According to HSE06 ΔSCF on r2SCAN geometries, the silicon-gallium pair (Si_{Al}–Ga_{Al}) in wurtzite AlN (charge -1, atom: Si with 4 N at 1.68 to 1.80 Å, part of the defect) (remark: such values missed their lab check; the frozen core may make Si's shifts 10 to 20% too large) has a core-level Si 2p binding-energy shift (relative to Si on Al's site at charge +1) of -1.36 eV.
According to PBEsol ΔSCF on r2SCAN+rVV10 geometries, an N atom (in C8H25HfN4; bonded to H, 2 C and Hf) of reacted Hf(NMe2)4 (turned into C8H25HfN4 (with H from the slab, on O)) on Si0.5Ge0.5(100), with OH on each dimer's Si and H on its Ge, on alternate sides of the row (coverage 0.82 per nm²) (remark: not checked against measurements; one random arrangement of the alloy; other products may be lower) has a core-level N 1s binding-energy shift (relative to N bonded to 2 C and Hf in gaseous Hf(NMe2)4) of 1.10 eV.
According to rev-vdW-DF2 on r2SCAN+rVV10 geometries, the reaction As-Se + H2 → As-H + H-Se of one molecule with one As-Se bond in As2Se3 with an amorphous structure (attack on As bonded to 3 Se, cleaving one 2.52 Å bond to Se that bridges 2 As at 87°, site chosen for low product energy) (remark: the same calculation in r2SCAN+rVV10 missed its lab check on reaction energies; a learned potential made the glass) has a reaction energy (from the free gas and the empty glass, negative if favourable) of 0.31 eV.
According to r2SCAN ΔSCF on r2SCAN+rVV10 geometries, a C atom (in C5H16NSi2; bonded to 3 H and Si; one of 5 alike) of reacted SiMe3(NHSiMe3) (split into C5H16NSi2 (on Ru) and CH3 (on Ru)) on clean Ru(0001) (at a coverage of 0.99/nm²) (remark: not checked against measurements; other products may be lower) has a core-level C 1s binding-energy shift (relative to C bonded to 3 H and Si in gaseous SiMe3(NHSiMe3), after adding the adsorbate-free surface's work function) of -0.56 eV.
According to TASK, N on O's site near the interface of amorphous HfO2 on amorphous InGa3Zn2O8 (5.5 Å into the amorphous HfO2 from interface 1, at a site bonded to 4 Hf) (remark: one site in one model; shallow levels aren't counted; includes a wider rearrangement of the stack; a more oxidized form may be more stable) has a stable charge with the Fermi level at the VBM of amorphous InGa3Zn2O8 of 5 e and a stable charge with the Fermi level at the CBM of amorphous InGa3Zn2O8 of -1 e.
At the r2SCAN level, Bi on Si's site at the Frank partial of vacancy type in cubic Si (space group Fd-3m, No. 227) (Burgers vector 1/3⟨111⟩, line along ⟨110⟩, fault plane (111), core structure: 5/7 ring, with every atom fourfold, one defect per 15.4 Å of line) (remark: this method missed its lab check) shows a binding energy to the dislocation (positive if they attract, Fermi level 0.15 eV above the valence band) of 0.76 eV and a binding energy to the dislocation (positive if they attract, Fermi level 0.54 eV above the valence band) of 0.82 eV.
At the LAK with a full core hole on r2SCAN geometries level, an O atom (neighbours Ga at 1.85 Å (which has 4 O), Ga at 1.86 Å (4 O), Ga at 1.97 Å (4 O)) in underdense amorphous InGaZnO4 of density 4.75 g/cm³ (pristine, quenched model 8, 1 eV broadening, energies calibrated against the measured ZnO peak) (remark: not checked against measurements; a learned potential made the glass) shows a peak cross-section of the O K-edge absorption (1st of 2 peaks) of 1.37 Mb and a peak cross-section of the O K-edge absorption (2nd of 2 peaks) of 0.77 Mb.
According to r2SCAN with half a core hole, an O atom (neighbours Ga at 1.81 Å (which has 4 O), In at 2.01 Å (5 O), Zn at 2.48 Å (5 O)) in amorphous In-Ga-Zn oxide (In:Ga:Zn = 1:2:1) (defect-free, quenched sample 6, 1 eV broadening, energy scale calibrated to ZnO's measured peak) (remark: such values missed their lab check; a learned potential made the glass) has an onset of the O K-edge absorption (where the cross-section reaches 0.25 Mb) of 531.18 eV, a centroid of the O K-edge absorption (over 528 to 548 eV) of 538.50 eV, a peak energy of the O K-edge absorption (1st of 3 peaks) of 533.1 eV, a peak energy of the O K-edge absorption (2nd of 3 peaks) of 537.1 eV and a peak energy of the O K-edge absorption (3rd of 3 peaks) of 546.7 eV.
According to PBEsol ΔSCF on r2SCAN geometries, P on Te's site next to a vacancy of Te in zinc-blende CdTe (space group F-43m) (charge +1, atom: P with 4 Cd at 2.46 to 2.54 Å, part of the defect) (remark: such values missed their lab check, which had only other elements) has a core-level P 2p binding-energy shift (relative to P on Te's site at charge -1) of 0.55 eV.
According to LDA, the HfSSe/HfSe2 heterobilayer (HfSSe on top, ordered Se-Hf-S from the bottom) under interlayer sliding from AbC AbC to AbC BcA stacking (stacking listed bottom to top, anions in uppercase, layers strained to a common in-plane lattice constant) (remark: not checked against measurements; rough, as the gap is nearly or fully closed; the LDA lacks long-range dispersion) has an interlayer binding energy (in AbC AbC stacking) of 14.14 meV/Å².
At the r2SCAN with half a core hole level, an O atom (neighbours Ga at 1.88 Å (which has 4 O), Ga at 1.92 Å (4 O), Ga at 1.98 Å (4 O); 1.92 Å from the defect) at an O vacancy (charge +2; the missing O was bonded to 2 Ga and 2 Zn; nearest metals Ga at 1.8 Å, Ga at 2.4 Å, Zn at 2.5 Å, Zn at 2.8 Å and Zn at 2.8 Å) in amorphous ternary oxide containing gallium and zinc in a mole ratio of 1 to 1 (broadening of 1 eV, energy axis shifted so the ZnO peak matches experiment) (remark: such values missed their lab check; a learned potential made the glass; includes a lasting rearrangement of the glass) shows an onset of the O K-edge absorption (where the cross-section reaches 0.25 Mb) of 532.54 eV, a centroid of the O K-edge absorption (over 528 to 548 eV) of 538.83 eV, a peak energy of the O K-edge absorption (1st of 2 peaks) of 535.6 eV and a peak energy of the O K-edge absorption (2nd of 2 peaks) of 541.3 eV.
At the r2SCAN+rVV10//rev-vdW-DF2 level, CH2CCHNCH2* → CH2CCHNCH* + H*, Al/Cu-terminated θ-CuAl2(101) (remark: the same calculation in rev-vdW-DF2 missed its lab check) shows an activation barrier from the adsorbed reactant of 1.09 eV and an energy of the transition state relative to the gas-phase reactant of -1.87 eV.
At the DD-r2SCAN level, the copper-gallium pair (Cu_{i}–Ga_{Si}) in alpha-quartz SiO2 (space group P3221, No. 154) (minimum-energy configuration at every charge state) (remark: not checked against measurements) shows a transition level above valence band (+1/0) of 4.88 eV, a pressure coefficient of the transition level's height above the valence band (+1/0) of 39 meV/GPa and a pressure coefficient of the transition level's depth below the conduction band (+1/0) of 90 meV/GPa.
According to transition-state theory on RPBE with r2SCAN+rVV10's prefactor, a single Mo adatom at a B step (with a triangular microfacet) of Mg(0001) (remark: the same calculation in r2SCAN+rVV10 missed its lab check on barriers; the adatom is metastable, as it's lower once it enters or rearranges the surface; functionals disagree on its spin) has a rate per path of hopping along the step's foot (25 °C) of 1.1e+09 s⁻¹, a rate per path of hopping along the step's foot (100 °C) of 4.8e+09 s⁻¹, a rate per path of hopping along the step's foot (250 °C) of 2.5e+10 s⁻¹ and a rate per path of hopping along the step's foot (400 °C) of 6.2e+10 s⁻¹.
At the PBEsol on HSE06 geometries level, the vacancy-silicon pair (V_{Ga}–Si_{Ga}) in ZB GaAs (charge -1, spin 1/2, about C1 symmetry, nucleus: Ga with 4 As at 2.46 to 2.49 Å, 5.87 Å from the atom with the most spin) (remark: the isotropic part lacks core polarization) shows an isotropic ⁶⁹Ga hyperfine coupling a of 40.0 MHz and an axial ⁶⁹Ga hyperfine coupling b (A∥ = a + 2b) of 7.63 MHz.
At the DD-r2SCAN level, palladium incorporated on the titanium sublattice (Pd_{Ti}) in rutile TiO2 (spin magnetic moments of 1 and 0 μB in charge states +1 and 0, respectively) (remark: the same atoms are lower as another defect; depends on the cell's size; such values missed their lab check) shows an effective phonon energy (charge +1, along the +1/0 configuration coordinate) of 29 meV, a relaxation energy (charge 0, from the geometry of charge +1) of 1.01 eV, a Huang Rhys factor (charge 0, from the geometry of charge +1) of 28, an effective phonon energy (charge 0, along the +1/0 configuration coordinate) of 30 meV and an emission width at 0 K (electron capture at charge +1) of 0.49 eV.
According to r2SCAN with a full core hole, an O atom (neighbours Ga at 1.84 Å (which has 4 O), Ga at 1.88 Å (4 O), Zn at 2.06 Å (4 O), Zn at 2.44 Å (4 O)) in a-In–Ga–Zn–O with cation ratio In:Ga:Zn = 1:1:2 (pristine, quenched model 5, 1 eV broadening, energies calibrated against the measured ZnO peak) (remark: such values missed their lab check; a learned potential made the glass) has an onset of the O K-edge absorption (where the cross-section reaches 0.25 Mb) of 532.99 eV, a centroid of the O K-edge absorption (over 528 to 548 eV) of 538.47 eV and a peak energy of the O K-edge absorption (the only peak) of 535.2 eV.
At the RPBE-D3//r2SCAN+rVV10 level, Si2Cl6 adsorbed on a free monolayer of WS2 (coverage 0.72 per nm², intact) (remark: not checked against measurements) shows an adsorption energy (negative if bound) of -0.55 eV.
According to rev-vdW-DF2, SiH2I2 adsorbed on Si-terminated MnP-type RhSi(011) (axes b < a < c) precovered with 4.4 PF3 per nm² (lateral cell area: 1.58 nm²) has a I-Si bond length within the adsorbate of 2.45 Å and a Si-H bond length within the adsorbate of 1.49 Å.
According to RPBE//r2SCAN+rVV10, the reaction Sn (second layer) + Ge (top layer) → Sn (top layer) + Ge (second layer) (direct exchange between the top two layers; the two bonded atoms swap places directly, with no adatom or vacancy to help) on Ge(001)-(2×1)-Cl surface (lateral cell area of 2.56 nm²) (remark: not checked against measurements; a structure isn't fully relaxed) has an activation barrier (largest rise from a minimum to a saddle) of 1.65 eV and a reverse barrier (largest rise from a minimum to a saddle) of 1.89 eV.
At the HSE06 on r2SCAN geometries level, an O atom (bonded to 1 Ga and 2 Zn; to 1 Ga and 3 Zn without the defect; 3.60 Å from the defect) at interstitial H (charge +1; as a hydroxyl; nearest metals Zn at 2.4 Å, Zn at 2.5 Å, Zn at 2.5 Å, Zn at 2.6 Å and Zn at 2.8 Å) in amorphous ternary oxide containing gallium and zinc in a mole ratio of 1 to 5 (remark: such values missed their lab check; a learned potential made the glass; includes a lasting rearrangement of the glass) shows a quadrupole coupling C_Q of ¹⁷O of 4.14 MHz.
According to DLPNO-CCSD(T)/CBS//B3LYP-D4 plus ωB97M-V/SMD solvation, the aqueous cleavage of the Si-H bond of Si(OSiH3)(SiH3)2-H (a cluster model of silicon's native oxide) by acid hydrolysis with H3O⁺ (3 further explicit waters, etchant at 1 mol/L, direct path with no adduct) (remark: this method missed its lab check; the change with temperature is unreliable; a structure keeps a stray imaginary mode; probably too high, as the hydronium must stay beside the bond) has a log10 of the Eyring rate per bond in s⁻¹ (80 °C, 1 mol/L of etchant) of -9.6 and a log10 of the Eyring rate per bond in s⁻¹ (160 °C, 1 mol/L of etchant) of -7.3.
At the HISS level, V_Ga near the Al2SiO5/GaN(0001) interface (4.1 Å deep in GaN from interface 2, the N-polar (000-1) face of GaN in contact with Al2SiO5, 4-fold N coordinated) (remark: one site in one model; shallow levels aren't counted; a nearby site is lower; a lower state of another sort isn't counted; the defect moves or rebonds away from this site; includes a wider rearrangement of the stack) shows a stable charge with the Fermi level at the VBM of GaN of 4 e and a stable charge with the Fermi level at the CBM of GaN of -3 e.
At the r2SCAN level, sodium incorporated on the aluminum sublattice (Na_{Al}) in cubic ordered AlSb0.125As0.875 (space group F-43m, No. 216) (ordered alloy, 16e Wyckoff site, 4-fold As coordination, average bond length 2.48 Å) shows a unpaired electrons (charge -1) of 1 and a unpaired electrons (charge -2) of 0.0.
At the LAK on r2SCAN geometries level, an O atom (bonded to 2 In and 1 Zn at 1.89 to 2.15 Å) in amorphous ternary oxide containing indium and zinc in a mole ratio of 5 to 1 (melt-quench model no. 7, without defects) (remark: such values missed their lab check; a learned potential made the glass) shows a quadrupole coupling C_Q of ¹⁷O of 5.11 MHz.
At the HSE06 on r2SCAN geometries level, an In atom (bonded to 5 O; to 6 O without the defect; 2.69 Å from the defect) at an O vacancy (charge +2; the missing O was bonded to 4 In; nearest metals In at 2.4 Å, In at 2.5 Å, In at 2.5 Å, In at 2.7 Å and Zn at 3.5 Å) in amorphous In-Zn oxide (In:Zn = 2:1) (remark: such values missed their lab check, which had only other elements; a learned potential made the glass) shows a quadrupole coupling C_Q of ¹¹⁵In of 226 MHz.
At the r2SCAN+rVV10 level, O2 adsorbed on bare Cu(110) (coverage 0.93 per nm², reacted: split into 2 × O (on Cu), 1 O-O bond opened) (remark: this method missed its lab check; other products may be lower) shows a reactive adsorption energy from the gas (negative if exothermic) of -3.95 eV.
According to HISS, a V_N–O complex near the Si3N4/polar Al0.25Ga0.75N interface (Al0.25Ga0.75N side of interface 1 with Si3N4 (Al0.25Ga0.75N(0001), metal polarity), distance 1.4 Å) (remark: one site in one model; the same calculation in HSE06 missed its lab check) has a transition level above valence band of Al0.25Ga0.75N (+1/-1) of 4.48 eV.
At the transition-state theory on r2SCAN+rVV10 level, the etch step Br2(g) → Br (on a further Ge) + Br (on the site's own Ge), with the surface's Ge-Ge and Ge-Ge parted, and Ge-H formed (the first reaction of Br2 near the Ge-Ge chain bond of (*Ge)(*GeH)2GeH) on Ge(110) surface with each topmost Ge atom bonded to one H atom (1.36 nm² slab model) (remark: this method missed its lab check on barriers; another bond may react more easily) shows a log10 of the rate of crossing the barrier in s⁻¹ (from the gas at 1 Torr, per free site, 25 °C) of -4.7, a log10 of the rate of crossing the barrier in s⁻¹ (from the gas at 1 Torr, per free site, 250 °C) of -1.3, a log10 of the rate of crossing the barrier in s⁻¹ (from the gas at 1 Torr, per free site, 600 °C) of 0.6, a log10 of the rate constant of crossing the barrier in s⁻¹ (from the adsorbed state, 25 °C) of -0.1, a log10 of the rate constant of crossing the barrier in s⁻¹ (from the adsorbed state, 250 °C) of 5.7 and a log10 of the rate constant of crossing the barrier in s⁻¹ (from the adsorbed state, 600 °C) of 8.8.
At the HISS level, cadmium incorporated on the zirconium sublattice (Cd_{Zr}) in monoclinic ZrO2 (space group P21/c, No. 14) (spin magnetic moments of 2 and 1 μB in charge states +2 and +1, respectively) (remark: the same atoms are lower as another defect; the carrier changes its orbital on the way; the host also self-traps holes; from an extrapolated curve; such barriers missed their lab check, and real ones can be far lower) shows a classical capture barrier from the configuration-coordinate curves (hole capture at charge +1) of 0.04 eV.
According to r2SCAN on HSE06 geometries, Ru on Ti's site in tetragonal SrTiO3 (space group I4/mcm) (charge +1, spin 3/2, about C1 symmetry, nucleus: O with 1 Ru at 1.91 Å, 1 Ti at 2.07 Å and 2 Sr at 2.66 to 2.74 Å, 1.91 Å from the atom with the most spin) (remark: some of the distortion may be the host's own) has a quadrupole coupling eQVzz/h of ¹⁷O of -4.17 MHz and a net spin on the atom (in its Voronoi cell) of 0.178 electrons.
At the HSE06 on r2SCAN geometries level, an O atom (bonded to 2 Ga and 1 Zn; 3.46 Å from the defect) at interstitial H (charge +1; as a hydroxyl; nearest metals Ga at 2.4 Å, Ga at 2.4 Å, Ga at 2.8 Å, Zn at 3.0 Å and Ga at 3.1 Å) in a-In–Ga–Zn–O with cation ratio In:Ga:Zn = 1:4:1 (remark: such values missed their lab check; a learned potential made the glass; the sign means little, as η is near 1) shows a quadrupole coupling C_Q of ¹⁷O of 4.37 MHz.